Simulation summary

compound; system; theory; remark; result
In-Zn-O in the amorphous phase (In:Zn at. ratio 5:1); "O atom (bonded to 3 In; to 4 In without the defect; 2.51 Å from the defect) at an O vacancy (charge 0; the missing O was bonded to 3 In; nearest metals In at 1.7 Å, In at 1.8 Å, In at 2.1 Å, In at 3.5 Å and In at 3.8 Å)"; HSE06 on r²SCAN geometries; "such values missed their lab check; a learned potential made the glass; it may ionize in a larger cell"; ¹⁷O C_Q 3.67 MHz
Ga-Zn-O in the amorphous phase (Ga:Zn at. ratio 1:2); O atom (bonded to 2 Ga and 1 Zn at 1.83 to 1.93 Å) (the higher in coupling of 2 such), quenched sample no. 3, free of defects; LAK on r²SCAN geometries; "such values missed their lab check; a learned potential made the glass"; ¹⁷O C_Q 5.16 MHz
In-Ga-O in the amorphous phase (In:Ga at. ratio 3:1); "O atom (bonded to 4 In; 3.06 Å from the defect) at interstitial H (charge -1; as H on metal; nearest metals In at 1.8 Å, Ga at 2.1 Å, In at 2.7 Å, In at 2.9 Å and In at 3.3 Å)"; DFT-r2SCAN; "such values missed their lab check; a learned potential made the glass; usually not the lowest form at this charge"; "¹⁷O C_Q -1.51 MHz; η_Q 0.62"
amorphous In-Zn oxide (In:Zn = 1:2); "O atom (bonded to 2 In and 2 Zn; 3.24 Å from the defect) at an O vacancy holding two H (charge 0; as two H on metals; the missing O was bonded to 2 In and 2 Zn; nearest metals Zn at 1.9 Å, In at 2.4 Å, Zn at 2.6 Å, In at 2.8 Å and Zn at 3.0 Å)"; LAK on r²SCAN geometries; "such values missed their lab check; a learned potential made the glass"; ¹⁷O C_Q 1.86 MHz